Relaxed structures from a DFT study of these cases:
- an O vacancy with added F near the interface of amorphous ZrO2 on amorphous SiO2
- an O vacancy near the interface of amorphous ZrO2 on amorphous SiO2

They can include metastable forms and reference structures, such as a clean host or a free molecule. Learned potentials proposed many of the starting structures, and made any amorphous part.

A periodic cell (FO150Si35Zr40, net moment 1 μB), relaxed in r2SCAN:
226
Lattice="11 0 0 0 11 0 0 0 24.5741" pbc="T T T"
O 7.02 3.694 0.06
Zr 8.04 7.365 0.102
Si 7.994 2.387 0.183
Zr 3.272 10.793 0.235
O 0.745 8.712 0.5
O 1.203 3.297 0.555
O 7.038 1.268 0.933
Zr 4.317 7.609 0.907
O 9.303 2.822 1.075
Zr 10.603 4.671 1.17
O 6.238 8.003 1.226
O 1.575 0.313 1.272
Zr 10.772 10.362 1.297
O 9.03 8.734 1.403
O 8.705 5.86 1.477
Zr 7.256 10.104 1.497
O 3.957 0.897 1.885
O 3.35 9.267 1.939
O 9.038 0.16 2.03
Zr 2.227 2.166 2.104
O 0.614 5.951 2.322
O 4.168 3.379 2.509
O 3.437 6.709 2.502
Zr 5.666 1.973 2.726
O 0.213 1.602 2.997
O 7.383 3.043 2.996
O 0.205 9.169 2.994
O 5.826 10.811 2.956
Zr 9.263 1.939 3.148
O 9.811 4.179 3.249
Zr 7.856 5.028 3.189
Zr 1.673 7.709 3.262
O 7.522 9.136 3.323
O 1.651 3.617 3.448
Zr 9.343 8.307 3.447
Zr 3.713 10.487 3.55
Zr 3.921 5.054 3.708
O 5.926 5.491 3.67
O 2.567 1.072 3.98
O 8.188 0.628 4.413
Zr 0.354 5.076 4.393
O 8.332 6.666 4.354
O 10.921 7.184 4.501
O 2.724 8.821 4.57
O 5.374 1.728 4.675
O 2.187 6.046 4.662
Zr 6.702 10.12 4.905
Zr 1.13 2.06 5.052
O 9.982 2.392 5.252
O 4.7 10.214 5.275
O 3.849 3.887 5.394
O 9.225 9.123 5.367
O 7.599 4.422 5.502
O 6.167 8.19 5.528
O 0.28 0.209 5.665
O 4.471 6.305 5.672
Zr 6.527 6.22 5.754
O 1.237 3.935 5.891
O 10.154 5.361 6.113
Zr 9.21 0.404 6.151
Zr 4.148 8.405 6.239
Zr 9.824 7.372 6.342
Zr 4.46 2.2 6.413
O 2.407 1.635 6.713
Zr 9.035 3.679 6.658
Zr 2.761 5.196 6.684
O 7.309 10.68 6.779
O 8.035 6.786 7.153
O 0.489 8.12 7.232
Zr 0.92 10.168 7.213
O 8.394 1.867 7.273
O 2.841 9.733 7.405
O 4.887 0.571 7.634
O 3.193 7.043 7.601
O 5.924 2.899 7.687
O 9.896 10.38 7.836
O 3.421 3.71 8.032
O 5.111 8.781 8.005
O 1.243 5.54 8.103
O 0.045 3.034 8.162
O 5.813 5.776 8.219
Zr 6.778 0.995 8.344
O 8.808 4.258 8.612
Zr 1.857 2.266 8.653
O 1.047 0.394 8.812
Zr 1.655 7.435 8.917
Zr 7.79 6.068 9.094
Zr 3.99 10.394 9.085
O 9.814 6.551 9.33
Zr 5.115 4.013 9.367
Zr 10.838 4.647 9.365
Zr 4.884 7.397 9.439
O 3.417 1.37 9.658
O 6.054 10.492 9.744
O 8.44 1.102 9.773
O 3.164 8.548 9.772
O 0.418 8.93 9.804
Zr 10.169 10.771 9.843
O 6.927 7.654 9.916
O 3.741 5.831 10.08
O 6 2.236 10.182
O 6.878 4.652 10.33
O 1.403 3.567 10.463
O 1.051 6.243 10.595
Zr 8.004 2.919 10.705
O 9.072 9.287 10.821
O 9.849 3.771 11.047
Zr 10.393 7.636 11.064
Zr 7.053 9.406 11.133
O 10.886 0.971 11.201
O 4.018 3.691 11.186
O 5.09 8.359 11.431
O 3.845 10.622 11.429
Zr 4.218 1.708 11.589
Zr 2.584 5.098 11.606
O 8.862 6.604 11.974
Zr 0.241 2.653 12.108
Si 4.151 9.328 12.345
O 7.373 10.885 12.383
O 2.375 1.954 12.54
O 7.969 2.415 12.591
O 0.402 7.592 12.747
O 5.508 1.607 13.06
O 7.216 8.199 13.106
O 2.886 8.694 13.131
Si 7.068 1.219 13.236
O 0.904 4.361 13.283
O 3.391 5.94 13.253
Si 8.324 7.015 13.419
O 5.176 9.774 13.562
Si 1.869 1.442 14.026
O 0.316 1.841 13.964
O 5.243 4.681 14.193
O 2.085 10.876 14.175
O 7.64 5.838 14.281
Si 0.028 7.531 14.305
Si 6.163 8.719 14.278
O 9.42 7.747 14.37
Si 4.41 6.061 14.506
Si 2.268 9.333 14.502
O 5.333 7.394 14.614
O 9.581 4.199 14.706
O 7.474 0.972 14.785
Si 0.193 4.575 14.761
O 0.866 8.719 14.996
O 2.812 2.184 15.09
O 0.391 6.156 15.053
Si 8.285 4.88 15.423
O 7.084 9.411 15.406
O 3.303 9.148 15.729
Si 7.696 10.854 15.911
O 7.116 3.925 16.035
O 3.733 6.05 15.986
O 0.7 3.844 16.118
O 9.242 10.879 16.412
O 4.996 2.336 16.489
Si 3.446 1.939 16.551
O 8.835 5.811 16.629
O 3.196 0.422 17.015
O 0.377 1.347 17.043
Si 5.977 3.455 17.104
O 6.85 0.209 17.235
Si 3.389 9.849 17.179
Si 0.966 2.853 17.364
Si 4.41 6.083 17.46
Si 10.062 0.585 17.629
O 2.568 2.82 17.587
O 5.697 7.06 17.611
O 5.041 4.617 17.722
O 4.841 9.609 17.789
Si 9.031 5.777 18.222
O 2.379 9.124 18.21
F 6.689 2.809 18.34
Si 6.19 10.254 18.338
O 9.226 1.724 18.444
O 3.314 6.608 18.529
O 10.398 6.511 18.645
O 8.913 4.273 18.749
O 7.105 8.974 18.714
O 0.301 3.297 18.778
O 10.389 10.476 18.766
Si 6.592 7.449 18.907
O 7.877 6.537 19.001
Si 9.769 3.026 19.251
Si 2.682 7.923 19.262
O 5.941 0.124 19.662
O 1.332 7.511 19.974
Si 10.779 7.181 20.065
O 5.852 7.174 20.315
Si 9.897 10.148 20.278
O 9.97 8.543 20.424
O 3.65 8.471 20.459
O 8.396 10.658 20.603
Si 6.989 0.415 20.847
O 9.624 2.868 20.866
O 7.186 1.998 20.983
O 10.512 6.122 21.274
Si 4.685 7.588 21.343
O 10.874 10.921 21.326
Si 8.302 2.813 21.808
O 3.884 6.297 21.902
O 7.723 4.279 22.154
O 6.283 10.912 22.204
O 5.375 8.454 22.546
Si 0.385 0.348 22.792
O 0.953 1.884 22.792
Si 10.663 6.584 22.824
O 1.028 7.517 22.78
O 5.147 4.23 22.879
O 2.544 4.129 22.957
Si 3.825 5.155 23.068
O 1.677 10.296 23.119
O 8.52 2.052 23.242
Si 6.106 9.723 23.246
Si 6.649 4.614 23.332
O 9.41 7.466 23.281
Si 1.941 2.815 23.703
O 6.766 6.148 23.742
Si 1.565 8.697 23.709
O 10.765 5.372 23.904
O 10.384 0.042 23.996
O 7.499 9.368 23.993
O 3.15 8.653 24.058
O 3.087 1.812 24.271
O 3.874 5.931 24.481
O 5.248 10.258 24.537

A periodic cell (FO150Si35Zr40, charge +2, net moment 1 μB), relaxed in r2SCAN:
226
Lattice="11 0 0 0 11 0 0 0 24.5741" pbc="T T T"
Zr 7.957 7.323 0.107
Si 7.937 2.346 0.203
O 6.951 3.655 0.157
Zr 3.165 10.699 0.224
O 0.641 8.61 0.442
O 1.134 3.236 0.596
O 6.986 1.204 0.937
Zr 4.275 7.556 0.885
O 9.258 2.775 1.089
Zr 10.537 4.651 1.1
O 1.49 0.237 1.302
O 6.185 7.986 1.309
Zr 10.695 10.251 1.251
O 8.673 5.788 1.445
O 8.958 8.679 1.416
Zr 7.197 10.04 1.504
O 3.891 0.821 1.886
O 3.244 9.18 1.95
O 9.009 0.111 2.042
Zr 2.171 2.075 2.113
O 0.594 5.855 2.325
O 4.101 3.322 2.516
O 3.427 6.655 2.515
Zr 5.62 1.932 2.698
O 7.348 2.979 3.013
O 0.186 9.094 2.974
O 5.784 10.778 2.964
O 0.202 1.579 3.054
Zr 9.242 1.89 3.141
O 9.78 4.125 3.245
Zr 7.833 4.963 3.155
Zr 1.686 7.677 3.275
O 7.515 9.147 3.371
Zr 9.318 8.284 3.473
Zr 3.689 10.415 3.541
O 1.659 3.536 3.627
Zr 3.915 5.014 3.697
O 5.915 5.431 3.694
O 2.529 0.976 3.992
Zr 0.314 5.038 4.345
O 8.305 6.618 4.313
O 8.197 0.61 4.443
O 10.915 7.135 4.5
O 2.744 8.757 4.598
O 5.359 1.716 4.67
O 2.181 5.989 4.685
Zr 6.681 10.15 4.925
Zr 1.105 1.921 5.085
O 10.006 2.376 5.309
O 4.674 10.224 5.3
O 3.864 3.911 5.439
O 9.256 9.071 5.413
O 7.62 4.399 5.54
O 6.199 8.213 5.584
O 0.287 0.124 5.741
Zr 6.569 6.222 5.73
O 4.496 6.344 5.678
O 1.287 3.905 5.915
O 10.225 5.296 6.127
Zr 9.212 0.374 6.181
Zr 4.195 8.433 6.274
Zr 4.488 2.201 6.414
Zr 9.91 7.347 6.358
O 2.443 1.65 6.734
Zr 9.046 3.672 6.702
Zr 2.863 5.278 6.703
O 7.305 10.706 6.797
O 8.114 6.728 7.137
O 0.555 8.107 7.23
O 8.433 1.864 7.305
Zr 0.889 10.152 7.366
O 2.824 9.722 7.536
O 4.92 0.6 7.676
O 5.961 2.922 7.693
O 3.321 7.066 7.668
O 9.854 10.406 7.911
O 5.164 8.847 8.046
O 0.135 3.191 8.058
O 3.47 3.752 8.053
O 1.322 5.606 8.095
O 5.907 5.824 8.229
Zr 6.807 1.039 8.369
Zr 1.921 2.326 8.677
O 0.969 0.546 8.842
O 8.821 4.205 8.762
Zr 1.768 7.497 8.934
Zr 7.862 6.152 9.104
Zr 4.063 10.398 9.134
O 9.897 6.601 9.274
Zr 5.167 4.073 9.355
Zr 10.937 4.737 9.382
Zr 4.994 7.443 9.473
O 3.43 1.35 9.687
O 0.504 9.048 9.698
O 8.52 1.3 9.786
O 6.155 10.547 9.793
O 7.052 7.766 9.905
O 3.271 8.556 9.868
Zr 10.169 10.951 9.887
O 3.886 5.851 10.068
O 6.098 2.324 10.212
O 1.442 3.636 10.436
O 6.919 4.763 10.389
Zr 8.09 3.11 10.621
O 1.138 6.337 10.605
O 9.136 9.429 10.849
Zr 10.481 7.779 10.992
O 4.068 3.683 11.133
O 9.882 3.886 11.142
O 10.899 1.144 11.249
Zr 7.121 9.489 11.214
O 5.229 8.367 11.474
O 3.992 10.622 11.499
Zr 4.27 1.721 11.598
Zr 2.768 5.141 11.653
O 8.947 6.785 11.896
Zr 0.321 2.795 12.166
O 7.477 0.187 12.272
Si 4.267 9.307 12.404
O 2.46 2.003 12.535
O 0.412 7.883 12.695
O 5.521 1.737 13.122
O 8.055 2.591 13.188
O 1.391 4.442 13.23
O 3.836 5.773 13.208
O 7.336 8.292 13.213
O 3.007 8.657 13.186
Si 7.011 1.223 13.4
Si 8.445 7.086 13.381
O 5.307 9.718 13.63
O 0.386 1.886 13.942
Si 1.937 1.476 14.01
O 10.038 4.462 14.073
O 7.778 5.79 14.066
O 2.267 10.926 14.072
Si 0.139 7.699 14.267
O 9.527 7.686 14.433
Si 6.216 8.619 14.413
O 7.798 3.222 14.526
Si 2.375 9.4 14.51
Si 0.559 4.774 14.615
Si 4.49 5.932 14.672
O 5.479 7.236 14.703
Si 8.624 4.651 14.847
O 7.242 0.7 14.874
O 0.727 6.342 14.898
O 0.914 8.908 14.982
O 2.732 2.254 15.157
O 5.252 4.558 15.157
O 7.047 9.239 15.647
O 3.37 9.228 15.764
O 3.413 6.196 15.873
O 0.688 4.009 16.024
Si 7.597 10.726 16.085
O 8.896 5.095 16.384
O 9.156 10.879 16.471
Si 5.334 3.797 16.6
Si 3.151 1.927 16.686
O 4.712 2.315 16.736
F 6.856 3.578 16.918
O 2.747 0.418 17.033
O 0.1 1.554 17.002
Si 3.205 9.896 17.235
Si 0.717 3.035 17.326
O 6.811 0.183 17.402
Si 3.881 6.158 17.434
Si 9.888 0.7 17.672
O 2.287 2.87 17.673
O 4.627 4.742 17.702
O 4.954 7.336 17.712
Si 8.663 5.616 17.94
O 7.312 6.463 18.022
O 4.598 9.945 17.957
O 2.204 9.042 18.149
O 8.994 1.82 18.461
O 2.672 6.425 18.454
O 9.867 6.539 18.537
Si 6.028 10.314 18.493
O 10.931 3.589 18.63
Si 6.223 7.406 18.717
O 6.796 8.918 18.789
O 10.284 10.624 18.816
O 8.471 4.359 18.926
Si 9.482 3.155 19.249
Si 2.339 7.829 19.216
O 5.823 0.192 19.809
Si 10.376 7.198 19.937
O 0.909 7.636 19.862
O 5.769 6.955 20.217
O 9.584 8.57 20.312
Si 9.737 10.18 20.281
O 3.455 8.203 20.352
O 8.293 10.797 20.65
O 9.497 2.94 20.867
Si 6.883 0.51 20.962
O 7.043 2.103 21.065
O 10.253 6.142 21.181
Si 4.597 7.449 21.237
O 10.792 10.794 21.356
Si 8.212 2.883 21.857
O 3.85 6.193 21.928
O 7.657 4.34 22.283
O 5.295 8.457 22.348
O 6.229 10.968 22.331
Si 10.54 6.536 22.735
O 0.915 7.46 22.688
Si 0.305 0.28 22.794
O 0.871 1.817 22.81
O 2.464 4.053 22.983
O 5.065 4.139 22.982
Si 3.744 5.077 23.108
O 1.602 10.231 23.134
Si 6.001 9.653 23.204
O 8.461 2.067 23.257
O 9.306 7.4 23.282
Si 6.542 4.587 23.443
Si 1.857 2.745 23.725
Si 1.478 8.598 23.659
O 10.695 5.314 23.818
O 6.573 6.125 23.881
O 3.057 8.552 24.039
O 7.382 9.274 23.98
O 10.294 10.992 23.996
O 2.989 1.736 24.317
O 3.754 5.871 24.515
O 5.117 10.094 24.524

A periodic cell (FO150Si35Zr40, net moment 1 μB), relaxed in r2SCAN:
226
Lattice="11 0 0 0 11 0 0 0 24.5741" pbc="T T T"
O 6.973 3.702 0.143
Zr 7.998 7.362 0.146
Si 7.951 2.388 0.216
Zr 3.24 10.763 0.202
O 0.695 8.711 0.514
O 1.187 3.266 0.555
O 6.987 1.251 0.924
Zr 4.304 7.597 0.886
O 9.273 2.809 1.091
Zr 10.587 4.646 1.152
O 1.578 0.28 1.263
O 6.219 8.027 1.277
O 8.99 8.733 1.409
Zr 10.752 10.382 1.358
O 8.706 5.851 1.495
Zr 7.215 10.08 1.494
O 3.944 0.867 1.863
O 3.315 9.224 1.923
O 8.981 0.152 2.035
Zr 2.206 2.117 2.097
O 0.635 5.889 2.299
O 4.149 3.356 2.521
O 3.455 6.685 2.491
Zr 5.644 1.948 2.716
O 5.802 10.779 2.947
O 0.179 1.478 2.956
O 7.365 3.011 3.006
O 0.189 9.135 3.004
Zr 9.252 1.907 3.158
O 9.811 4.141 3.247
Zr 7.869 4.989 3.203
Zr 1.666 7.666 3.242
O 7.521 9.135 3.347
Zr 9.325 8.275 3.448
O 1.585 3.513 3.462
Zr 3.7 10.439 3.529
Zr 3.964 5.051 3.708
O 5.949 5.479 3.674
O 2.558 1.02 3.965
O 8.184 0.605 4.43
Zr 0.374 5.013 4.388
O 8.336 6.638 4.367
O 10.928 7.123 4.469
O 2.204 5.992 4.641
O 2.722 8.766 4.556
O 5.389 1.674 4.672
Zr 6.678 10.116 4.911
Zr 1.152 2.005 5.074
O 10.014 2.35 5.246
O 4.674 10.181 5.27
O 3.88 3.848 5.379
O 9.271 9.087 5.366
O 7.62 4.392 5.51
O 6.168 8.165 5.523
O 0.309 0.155 5.696
O 4.485 6.269 5.657
Zr 6.552 6.198 5.776
O 1.271 3.894 5.901
Zr 9.234 0.342 6.14
O 10.182 5.309 6.109
Zr 4.152 8.363 6.226
Zr 9.865 7.325 6.321
Zr 4.49 2.164 6.41
O 2.445 1.605 6.709
Zr 9.059 3.631 6.657
Zr 2.794 5.148 6.674
O 7.325 10.634 6.777
O 8.077 6.775 7.145
O 0.53 8.05 7.208
O 8.433 1.814 7.267
Zr 0.918 10.099 7.252
O 2.848 9.678 7.44
O 4.919 0.536 7.639
O 3.238 6.993 7.601
O 5.973 2.854 7.673
O 9.89 10.332 7.847
O 3.472 3.661 8.022
O 5.142 8.733 7.982
O 1.297 5.502 8.118
O 0.085 3.008 8.169
O 5.886 5.736 8.165
Zr 6.815 0.953 8.343
O 8.851 4.216 8.608
Zr 1.894 2.237 8.658
O 1.033 0.394 8.795
Zr 1.716 7.401 8.919
Zr 7.85 6.026 9.065
Zr 4.043 10.333 9.083
Zr 5.176 3.975 9.341
O 9.865 6.517 9.31
Zr 10.895 4.627 9.364
Zr 4.947 7.352 9.425
O 3.425 1.273 9.666
O 0.471 8.934 9.72
O 6.104 10.417 9.723
O 8.493 1.107 9.766
O 3.236 8.488 9.793
Zr 10.191 10.801 9.832
O 6.976 7.597 9.907
O 3.859 5.764 10.045
O 6.053 2.185 10.169
O 6.926 4.619 10.322
O 1.465 3.558 10.441
O 1.133 6.264 10.635
Zr 8.044 2.892 10.72
O 9.112 9.299 10.791
Zr 10.446 7.667 11.012
O 4.087 3.615 11.138
O 9.885 3.778 11.059
Zr 7.087 9.334 11.134
O 10.943 1.016 11.178
O 5.154 8.283 11.473
O 3.932 10.546 11.484
Zr 4.265 1.634 11.574
Zr 2.743 5.048 11.635
O 8.943 6.661 11.983
Zr 0.299 2.682 12.086
O 7.309 10.888 12.276
Si 4.224 9.25 12.404
O 2.454 1.95 12.526
O 7.997 2.368 12.614
O 0.372 7.908 12.708
O 5.515 1.625 13.089
Si 7.06 1.171 13.219
O 1.292 4.38 13.182
O 3.77 5.708 13.248
O 7.286 8.18 13.204
O 2.958 8.629 13.22
Si 8.409 6.999 13.447
O 5.229 9.662 13.65
O 0.371 1.855 13.921
Si 1.926 1.466 14.004
O 2.244 10.915 14.136
O 9.939 4.483 14.162
O 7.732 5.762 14.242
Si 0.112 7.678 14.269
Si 6.191 8.594 14.385
O 9.502 7.654 14.466
Si 2.346 9.379 14.543
Si 0.5 4.74 14.574
O 7.435 0.736 14.714
Si 4.432 5.941 14.697
O 5.431 7.23 14.73
O 0.728 6.307 14.845
O 0.889 8.871 15.019
O 2.737 2.277 15.132
Si 8.636 4.723 15.107
O 5.214 4.596 15.246
O 7.971 3.241 15.293
O 7.042 9.274 15.577
O 3.322 9.224 15.824
O 3.369 6.253 15.908
O 0.67 3.992 15.996
Si 7.575 10.78 15.973
O 9.038 5.347 16.545
O 9.083 10.879 16.552
Si 3.143 1.981 16.667
Si 5.277 3.891 16.706
O 4.694 2.392 16.791
O 2.75 0.473 17.014
O 0.055 1.563 17.016
O 6.649 0.267 17.198
F 6.775 3.789 17.179
Si 0.685 3.044 17.307
Si 3.166 9.953 17.26
Si 3.842 6.26 17.463
Si 9.83 0.743 17.701
O 2.254 2.893 17.66
O 4.981 7.388 17.707
O 4.503 4.815 17.78
O 4.533 9.987 18.042
Si 8.731 5.765 18.082
O 7.371 6.592 18.138
O 2.141 9.172 18.218
Si 5.999 10.437 18.403
O 8.945 1.892 18.47
O 2.654 6.586 18.492
O 10.924 3.613 18.622
O 9.938 6.669 18.669
Si 6.234 7.538 18.723
O 6.797 9.06 18.726
O 10.257 10.698 18.868
O 8.523 4.474 19.027
Si 9.48 3.209 19.266
Si 2.334 7.972 19.286
O 5.887 0.369 19.694
O 0.941 7.783 20.009
Si 10.419 7.308 20.071
O 5.787 7.105 20.225
Si 9.732 10.263 20.341
O 3.477 8.333 20.394
O 9.584 8.655 20.427
O 8.285 10.876 20.682
Si 6.87 0.591 20.932
O 9.517 2.945 20.878
O 7.035 2.177 21.102
O 10.312 6.203 21.263
Si 4.607 7.537 21.258
O 10.783 10.879 21.405
Si 8.239 2.92 21.879
O 3.864 6.245 21.883
O 6.169 10.978 22.247
O 7.715 4.392 22.29
O 5.31 8.482 22.403
Si 0.331 0.334 22.841
O 0.906 1.866 22.795
Si 10.588 6.572 22.824
O 0.967 7.482 22.791
O 2.506 4.098 22.94
O 5.111 4.211 22.94
Si 3.777 5.133 23.074
O 1.621 10.272 23.133
Si 6.045 9.7 23.201
O 8.478 2.094 23.268
O 9.361 7.459 23.334
Si 6.583 4.643 23.436
Si 1.912 2.787 23.695
Si 1.507 8.666 23.721
O 10.711 5.327 23.865
O 6.619 6.177 23.87
O 7.435 9.33 23.946
O 3.1 8.618 24.041
O 10.346 0.066 24.064
O 3.064 1.776 24.237
O 3.78 5.926 24.474
O 5.194 10.165 24.526

A periodic cell (FO150Si35Zr40, charge +1), relaxed in r2SCAN:
226
Lattice="11 0 0 0 11 0 0 0 24.5741" pbc="T T T"
O 6.988 3.7 0.097
Zr 8.026 7.373 0.092
Si 7.958 2.386 0.197
Zr 3.252 10.756 0.226
O 0.723 8.693 0.492
O 1.186 3.281 0.577
O 7.003 1.263 0.948
Zr 4.322 7.593 0.891
O 9.272 2.823 1.087
Zr 10.575 4.66 1.135
O 6.236 8.01 1.249
O 1.572 0.27 1.288
Zr 10.747 10.344 1.298
O 9.014 8.742 1.392
O 8.709 5.87 1.489
Zr 7.225 10.086 1.487
O 3.945 0.87 1.893
O 3.33 9.235 1.94
O 9.01 0.155 2.031
Zr 2.208 2.11 2.095
O 0.625 5.89 2.318
O 4.122 3.368 2.544
O 3.45 6.689 2.497
Zr 5.641 1.963 2.72
O 0.194 1.546 2.964
O 7.362 3.032 3.015
O 0.199 9.139 2.988
O 5.814 10.791 2.963
Zr 9.234 1.92 3.146
Zr 7.869 5.015 3.192
Zr 1.68 7.687 3.25
O 9.799 4.153 3.25
O 7.518 9.118 3.323
Zr 9.334 8.283 3.428
O 1.555 3.498 3.537
Zr 3.712 10.45 3.546
Zr 3.972 5.077 3.717
O 5.95 5.497 3.697
O 2.539 1.012 3.975
O 8.175 0.611 4.42
Zr 0.342 5.051 4.374
O 8.354 6.644 4.369
O 10.933 7.157 4.479
O 2.197 5.997 4.643
O 2.738 8.776 4.572
O 5.355 1.712 4.669
Zr 6.697 10.098 4.902
Zr 1.121 1.974 5.072
O 10 2.348 5.247
O 4.694 10.2 5.289
O 3.837 3.866 5.394
O 9.229 9.103 5.354
O 7.621 4.408 5.528
O 6.171 8.168 5.541
O 0.286 0.138 5.683
O 4.478 6.287 5.673
Zr 6.552 6.197 5.796
O 1.266 3.913 5.901
Zr 9.213 0.354 6.144
O 10.191 5.323 6.106
Zr 4.161 8.392 6.249
Zr 9.852 7.357 6.314
Zr 4.464 2.181 6.412
O 2.42 1.613 6.71
Zr 9.064 3.639 6.671
Zr 2.811 5.199 6.696
O 7.306 10.656 6.778
O 8.082 6.782 7.154
O 0.511 8.079 7.214
O 8.422 1.83 7.276
Zr 0.904 10.129 7.269
O 2.831 9.7 7.463
O 4.899 0.551 7.648
O 3.241 7.026 7.621
O 5.943 2.867 7.68
O 9.869 10.332 7.842
O 0.081 3.088 8.041
O 3.451 3.686 8.024
O 5.132 8.766 8.015
O 1.283 5.535 8.097
O 5.867 5.759 8.175
Zr 6.799 0.974 8.352
O 8.842 4.24 8.613
Zr 1.88 2.259 8.661
O 0.971 0.449 8.798
Zr 1.694 7.43 8.922
Zr 7.832 6.056 9.085
Zr 4.037 10.341 9.112
O 9.851 6.533 9.345
Zr 5.143 3.999 9.368
Zr 10.868 4.657 9.362
Zr 4.928 7.362 9.452
O 3.411 1.308 9.642
O 0.456 8.946 9.745
O 6.098 10.462 9.745
O 8.463 1.118 9.772
O 3.211 8.501 9.806
Zr 10.149 10.793 9.847
O 6.968 7.63 9.916
O 3.826 5.778 10.068
O 6.015 2.216 10.176
O 6.899 4.646 10.326
O 1.412 3.542 10.409
O 1.107 6.247 10.607
Zr 8.012 2.915 10.728
O 9.1 9.291 10.825
O 9.866 3.77 11.033
Zr 10.445 7.664 11.058
O 10.888 0.971 11.213
O 4.032 3.637 11.16
Zr 7.081 9.374 11.166
O 5.141 8.319 11.447
O 3.895 10.573 11.442
Zr 4.232 1.662 11.589
Zr 2.663 5.065 11.653
O 8.938 6.664 12.007
Zr 0.258 2.655 12.095
O 7.359 10.918 12.333
Si 4.202 9.282 12.373
O 2.391 1.931 12.505
O 7.949 2.427 12.613
O 0.436 7.744 12.737
O 5.496 1.618 13.078
Si 7.055 1.214 13.247
O 1.095 4.377 13.198
O 3.652 5.799 13.221
O 7.269 8.226 13.164
O 2.954 8.648 13.181
Si 8.405 7.069 13.459
O 5.227 9.736 13.583
O 0.34 1.863 13.939
Si 1.89 1.441 14.004
O 2.104 10.873 14.116
O 7.746 5.869 14.295
Si 0.09 7.599 14.301
Si 6.183 8.68 14.346
O 9.714 4.194 14.375
O 9.486 7.81 14.418
Si 2.336 9.351 14.526
Si 0.294 4.597 14.643
Si 4.382 6.043 14.646
O 5.402 7.318 14.651
O 7.45 0.897 14.773
O 0.453 6.173 14.933
O 2.795 2.224 15.063
O 5.149 4.674 15.118
O 0.951 8.726 15.052
Si 8.416 4.717 15.225
O 7.061 9.382 15.503
O 7.205 3.69 15.569
O 3.382 9.27 15.747
O 3.375 6.372 15.889
O 0.68 3.875 16.032
Si 7.666 10.849 15.964
O 9.213 10.923 16.449
O 4.944 2.396 16.488
Si 5.723 3.839 16.505
Si 3.391 2.019 16.556
O 9.033 5.314 16.599
O 3.05 0.519 17.017
O 0.291 1.434 17.068
Si 3.326 9.963 17.206
O 6.848 0.254 17.288
Si 0.886 2.94 17.337
Si 3.979 6.226 17.398
O 4.646 4.756 17.483
O 2.486 2.912 17.565
Si 9.978 0.682 17.669
O 5.179 7.283 17.682
F 6.679 3.691 17.812
O 4.742 9.832 17.888
Si 8.87 5.712 18.157
O 2.299 9.188 18.175
O 7.503 6.49 18.345
O 9.134 1.859 18.439
Si 6.138 10.351 18.403
O 2.852 6.574 18.498
O 10.091 6.657 18.637
O 0.182 3.457 18.709
Si 6.35 7.475 18.786
O 6.943 8.986 18.753
O 10.292 10.588 18.824
O 8.804 4.421 19.104
Si 2.47 7.976 19.241
Si 9.702 3.118 19.305
O 5.907 0.243 19.713
Si 10.555 7.289 20.047
O 1.072 7.773 19.955
O 5.833 7.095 20.278
Si 9.793 10.217 20.322
O 3.566 8.377 20.386
O 9.705 8.611 20.454
O 8.335 10.805 20.673
Si 6.922 0.537 20.912
O 9.638 2.821 20.915
O 7.12 2.122 21.037
O 10.424 6.182 21.24
Si 4.646 7.555 21.279
O 10.845 10.89 21.364
Si 8.308 2.852 21.847
O 3.866 6.284 21.908
O 7.786 4.332 22.239
O 6.224 10.995 22.264
O 5.337 8.496 22.44
Si 0.374 0.341 22.807
O 0.955 1.872 22.806
Si 10.644 6.576 22.799
O 1.024 7.485 22.771
O 5.159 4.228 22.871
O 2.55 4.108 22.977
Si 3.828 5.14 23.067
O 1.665 10.281 23.134
Si 6.068 9.724 23.212
O 8.489 2.048 23.266
O 9.416 7.467 23.307
Si 6.644 4.627 23.36
Si 1.933 2.805 23.721
Si 1.547 8.669 23.703
O 6.717 6.164 23.782
O 10.745 5.344 23.865
O 10.377 0.056 24.021
O 7.459 9.349 23.962
O 3.133 8.624 24.055
O 3.064 1.798 24.321
O 3.876 5.911 24.486
O 5.219 10.201 24.543
